First-principles data

monoclinic AgSeO2F (space group P21/m, no. 11), constrained to the NaSeO2F lattice / HSE06+BSE / exciton binding energy (lowest direct state) 0.960 eV / energy of the first bright exciton 3.141 eV / index of refraction n at a wavelength of 589 nm accounting for electron-hole attraction 1.946